Interstitial Al at the core of the basal 30° Shockley partial dislocation with Si core atoms in hexagonal SiC (P63mc) (4H polytype, Burgers vector 1/3⟨1-100⟩, line along ⟨11-20⟩, glide plane (0001), core structure: glide set, with its core atoms paired along the line, one defect per 12.3 Å of line) was studied in dielectric-dependent r2SCAN hybrid on r2SCAN geometries (remark: the same calculation in r2SCAN missed its lab check in Si), where its binding energy to the dislocation (positive if they attract, charge +3) equals 1.31 eV.